LiN3 (C2/m, #12) | r2SCAN | computed band gap 4.14 eV
(0001)-oriented Mg5Rh4Hg2 surface (R-3m, #166) | r2SCAN | work function 4.12 eV